DFT results

Calculations on thermal ALD of TiSi2 on Si-terminated C54-TiSi2(111) from TiCpCl3, then Si2Cl6, then H2 (doses: 10 Pa for 2 s then 100 Pa for 10 s then 100 Pa for 10 s, with 5 s purges) with a mean-field microkinetic model on rev-vdW-DF2 (worse than guessing on published processes) (remark: this model missed its lab check; the model has no sink for the precursor's carbon, so any that stays limits growth; saturation is unsure, as dense layers rebuild the surface; no growth of TiSi2, with solid SiC favoured; that may be false, as this functional puts deposition too far uphill; not yet steady) yield a net Si growth per cycle (300 °C) of 0.00 atoms/nm² and a net Ti growth per cycle (300 °C) of 0.00 atoms/nm².